{"formula": "vacant oxygen site near the boundary between (001)-oriented SnO and its amorphous Al2O3 overlayer", "case": "at a depth of 4.9 Å in amorphous Al2O3 from interface 2, 3-fold coordinated by Al", "xc": "HSE06+D3(BJ)", "remark": "one site in one model; a lower structure may be missing; this method missed its lab check", "effective correlation energy U (negative for negative-U behavior), charge state +1 [eV]": -1.14}
{"formula": "a Ga vacancy near the interface of pseudomorphic Al0.25Ga0.75N on GaN(0001)", "case": "3.5 Å into the Al0.25Ga0.75N from interface 2, the N face, (000-1), of GaN against Al0.25Ga0.75N, at a site bonded to 4 N", "xc": "HSE", "remark": "one site in one model; this method missed its lab check", "effective correlation energy U (negative for negative-U behavior), charge state -1 [eV]": 0.35, "effective correlation energy U (negative for negative-U behavior), charge state -2 [eV]": 0.41}
{"formula": "C on Si's site near the interface of SiO2 on 4H-SiC(11-20)", "case": "2.3 Å into the 4H-SiC from interface 1, at a site bonded to 4 C", "xc": "r²SCAN", "remark": "one site in one model; the same calculation in HSE06 missed its lab check", "effective correlation energy U (negative for negative-U behavior), charge state 0 [eV]": 3.80}
{"formula": "Al on Hf's site near the interface of amorphous HfO2 on amorphous Al2O3", "case": "1.1 Å into the amorphous HfO2 from interface 2, at a site bonded to 6 O", "xc": "TASK", "remark": "one site in one model; includes a wider rearrangement of the stack; involves a charge at which the stack's own anions bond to each other; not converged with the cell's size; the same calculation in HSE06 missed its lab check", "effective correlation energy U (negative for negative-U behavior), charge state 0 [eV]": 0.53}